{"compound": "glassy CaMgSi₂O₆", "system": "one H2O molecule, lowest-energy interstitial site of one cell, centre 1.84 Å from the nearest pristine host atom, shortest contact with the host H···O 1.55 Å", "method": "r²SCAN+rVV10", "remark": "not checked against measurements; a learned potential made the glass; bonds of the glass change; for the intact gas, which may also react with the glass", "solution energy (from the free gas, negative if bound) [eV]": -1.43, "zero-point correction to the solution energy [eV]": 0.11}
{"compound": "NbSi₂ (niobium silicide)", "space_group": "P6₂22", "system": "Co interstitial", "method": "RPBE on r²SCAN geometries", "remark": "not checked against measurements", "solution energy (against bulk Co) [eV]": 1.02}
{"compound": "amorphous La₂O₃ with one added Ge atom", "system": "charge q = +4, EF − E_VBM = Eg/2, mean of the per-cell minimum-energy sites", "method": "PBEsol on r²SCAN geometries", "remark": "not checked against measurements; a learned potential made the glass; the glass settled further in some cells; this method may prefer other sites", "solution energy (against bulk Ge) [eV]": -0.31, "solution energy (against a free Ge atom) [eV]": -4.46}
{"compound": "Ti₅Si₃ (titanium silicide)", "space_group": "P6₃/mcm", "system": "chlorine trapped by the titanium vacancy, most stable inequivalent Ti site, 5 Ti neighbours around Cl, including the vacancy formation energy, Cl supplied by HCl with H₂ as by-product, Ti removed to elemental Ti", "method": "RPBE on rescaled r²SCAN geometries", "remark": "not checked against measurements; a site further from the vacancy may bind it more", "solution energy (without zero-point energy) [eV]": 2.45, "solution energy (with zero-point energy from r2SCAN) [eV]": 2.46}
{"compound": "amorphous GeSe2", "system": "one Xe atom, at one cell's lowest site, centred 1.84 Å from the nearest atom of the undisturbed glass, closest contact Xe to Se 3.60 Å", "method": "rev-vdW-DF2 on r²SCAN+rVV10 geometries", "remark": "not checked against measurements; a learned potential made the glass; counted from a lower form of the glass", "solution energy (from the free gas, negative if bound) [eV]": -0.17}
{"compound": "an extra La atom in amorphous HfSiO4", "system": "charge +1, Fermi level at mid-gap, mean over cells' lowest sites", "method": "DFT-r2SCAN", "remark": "not checked against measurements; a learned potential made the glass; charge or spin leaves the guest in some cells", "solution energy (against bulk La) [eV]": -3.21, "solution energy (against a free La atom) [eV]": -7.14}
{"compound": "TiB2", "space_group": "P6/mmm", "system": "interstitial In", "method": "RPBE on r²SCAN geometries", "remark": "not checked against measurements; may not be converged with the cell's size; it pushes an atom of B off its site", "solution energy (against bulk In) [eV]": 13.39}
{"compound": "TiSi₂ (titanium silicide)", "space_group": "Cmcm", "system": "I interstitial, lowest-energy site, I kicks out Si and occupies its site, I coordinated by 6 Ti and 9 Si, host Si displaced off-lattice, I referenced to HI with H₂ as by-product", "method": "PBEsol on rescaled r²SCAN geometries", "remark": "not checked against measurements; the lowest interstitial has a host atom off its site, which may take a high barrier to reach; the small cell strains the interstitial, raising its energy", "solution energy (without zero-point energy) [eV]": 8.39, "solution energy (with zero-point energy from r2SCAN) [eV]": 8.41}